First-principles data

Formula, System, Method, Remark, Core-level Hf 4f7/2 binding-energy shift (relative to the substrate's own line) [eV]
amorphous HfO2 surface at a coverage of 6.7 OH per nm², "surface Hf atom (bonded to 6 O, and to Cl of the adsorbate; 3.1 Å below the adsorbate-free surface's top heavy atom) beside the adsorbed product of the step O-H* + ZrCl4 → O-ZrCl3* + HCl, adsorbate coverage of 0.84 per nm²", PBEsol ΔSCF on r2SCAN+rVV10 geometries, "its lab check passed, but had no case like this; one small patch, and a learned potential made the glass; the product may have lower forms; less sure for a transition metal in a compound", 0.48